| compound | system | functional | mean internuclear distance r of the bonds taking part in the stretch [angstrom] |
|---|---|---|---|
| alpha-cristobalite SiO2 (101) surface carrying 4.9 × 10¹⁴ single silanols/cm² | band of the antisymmetric Si-C stretch of CH3 bonded to Si (mixed with the motion of the slab's own bonds; rock of CH3 bonded to Si; 2 modes per cell) at the reacting site before the step O-SiMe3* + AlMe3 → O-AlMe2* + SiMe4 (earlier: SiMe3(NMe2) binds at O-H and loses NMe2 as HNMe2), lateral cell size 1.6 nm² | GGA-PBEsol | 1.864 |